| compound | symmetry | theory | result |
|---|---|---|---|
| Li2FeSnO4 | C2/c | HSE06 | size of the largest magnetic moment inside any iron atomic sphere 3.43 Bohr magnetons |
| AuIn | Pnma | r²SCAN | hyperbolic spectral bandwidth Δ(ħω) 0.00 eV; mean imaginary part of the interband dielectric function from 800 to 2500 nm 58 |